DFT results

* Sc2InAlN4 in No. 10: GGA-PBEsol atomic volume 10.9 Å^3/atom
* InB2N2As in No. 8: GGA-PBEsol mean bond length between the As site and its 2 nearest neighbours 1.973 Å
* RuNi2Al in No. 225: PET-OMat-S (machine-learned potential) elastic constant C11 155.9 GPa, elastic constant C12 216.7 GPa, elastic constant C44 97.48 GPa
* SnGeBi4Te8, atomically thin sheet, uniaxially strained by +1% along a shortest lattice vector: GGA-PBEsol in-plane strain perpendicular to the loading direction -0.243 %